Computed values

the elementary step Mo(CH<sub>2</sub>CHCHCH<sub>2</sub>)<sub>3</sub>* + * → Mo(CH<sub>2</sub>CHCHCH<sub>2</sub>)<sub>2</sub>(CH<sub>2</sub>CHCHCH)* + H* on Mo(110) was studied in rev-vdW-DF2 (remark: this method puts whole depositions too far uphill), where its reaction energy (each species adsorbed separately) equals -1.29 eV.

breakdown of CH<sub>2</sub>CO already adsorbed on rhodium (111) into CH<sub>2</sub>* and CO* was studied in optB88-vdW//rev-vdW-DF2 (remark: not checked against measurements), where its reaction energy (each species adsorbed separately) equals -0.69 eV.